Simulation summary

PBEsol predicts that a neutral Si vacancy (site 2 of 2) in TaTi3Si4 (Pmmm) (32-atom cell) has an average nearest-neighbor outward relaxation at the defect site of -0.029 Å and a maximum host-atom displacement Δr_max of 0.115 Å. PBEsol predicts that V_Ge[0] (site 1 of 6) in ordered Si0.5Ge0.5 (Cm, no. 8) (supercell size: 36 atoms) has an average nearest-neighbor outward relaxation at the defect site of -0.616 Å and a maximum host-atom displacement Δr_max of 2.109 Å. r²SCAN predicts that V_As[0] (next to 4 In) in In2AlAs3 (I-4m2, no. 119) (supercell size: 30 atoms) has an average nearest-neighbor outward relaxation at the defect site of -0.364 Å and a maximum host-atom displacement Δr_max of 0.442 Å. PBEsol gives V_Ba[0] in barium calcium tungstate (I4/m, no. 87) (supercell size: 40 atoms) an average nearest-neighbor outward relaxation at the defect site of 0.140 Å and a maximum host-atom displacement Δr_max of 0.273 Å.